{"compound": "alpha-Al₂O₃", "system": "O vacancy, charge -1, spin 1/2, about C1 symmetry, nucleus: Al with 5 O at 1.83 to 2.05 Å, 3.61 Å from the atom with the most spin", "method": "r2SCAN on HSE06 geometries", "remark": "this charge is never the stable one", "e²qQ/h of ²⁷Al [MHz]": -9.35, "∫(ρ↑ − ρ↓) dV over the atom's Voronoi cell [electrons]": 0.215}
{"compound": "wurtzite AlN", "space_group": "P6₃mc", "system": "As dopant on an Al site, charge +1, spin 1/2, about Cs symmetry, nucleus: Al with 4 N at 1.87 to 1.91 Å, 1.91 Å from the atom with the most spin", "method": "PBEsol on HSE06 geometries", "remark": "this charge is never the stable one", "e²qQ/h of ²⁷Al [MHz]": 4.30, "∫(ρ↑ − ρ↓) dV over the atom's Voronoi cell [electrons]": 0.006}